Simulation summary

At the r2SCAN+rVV10, against HSE06's band edges level, interstitial H in Mg3Te2Se [Cc] shows a min(ET − EV, EC − ET) for the deepest defect level of 1.40 eV, a donor level below the CBM of 1.81 eV, an acceptor ionization energy of 1.40 eV and a formation energy of H_i⁺ at the VBM of 0.62 eV.
According to r2SCAN+rVV10, against HSE06's band edges, the As_Se defect in Na₃SbSe₃ [P2₁3, cubic] has a min(ET − EV, EC − ET) for the deepest defect level of 1.15 eV, a donor level below the CBM of 1.88 eV and a depth of the impurity acceptor level above the top of the valence band of 1.15 eV.